The (010) surface of Sr2GeNAs (space group P21/m) (5.9 Å film) was studied in r2SCAN meta-GGA, where its electron affinity equals 2.55 eV.
Within DFT-LDA, the (001) surface of Tl2HgBr4 (space group C2/m) (7.4 Å film) is found to have an electron affinity of 3.44 eV.
Within r²SCAN+D3(BJ)-ATM, a sheet of Pt4S3Se5 (remark: doubtful) is found to have an electron affinity of 4.40 eV.
monoclinic AgBi2O3F (010) (space group P2_1/m) (thickness t = 7.1 Å) was studied in DFT (PBEsol), where its electron affinity equals 2.93 eV.
Within DFT (PBEsol), monoclinic barium stannate (001) (space group C2/c) (thickness t = 11.0 Å) is found to have an electron affinity of 2.76 eV. Experimentally, BaSnO3 (Pm-3m) has an electron affinity of 3.91 eV.
The (110) surface of K2PuCl6 (space group C2/m) (11.7 Å film) was studied in DFT (PBEsol) (remark: doubtful: the cells may differ in a second way, such as a distortion that only some of them made, so their differences needn't come from the stated change), where its electron affinity equals 5.54 eV.
orthorhombic ordered Sc0.5In0.5N (100) (space group Pmma) (thickness t = 11.3 Å) was studied in SCAN+rVV10, where its electron affinity equals 3.97 eV.
monoclinic LaTeO4F (010) (space group C2/m) (thickness t = 7.6 Å) was studied in HISS, where its electron affinity equals 3.19 eV.
Within rVV10, a two-dimensional structure of triclinic InSb3S2Te4 (space group P1) (1L) is found to have an electron affinity of 5.01 eV.
monoclinic ScMoO4F (001) (space group C2/m) (thickness t = 14.8 Å) was studied in HISS, where its electron affinity equals 4.77 eV.
Within HSE06 hybrid DFT, the (100) surface of InMnF3 (space group C2/m) (10.8 Å film) (remark: not the ground state) is found to have an electron affinity of 2.61 eV.
Within DFT-LDA, trigonal Cd6S2Se3Te (10-10) (space group P31m) (thickness t = 6.4 Å) is found to have an electron affinity of 4.30 eV.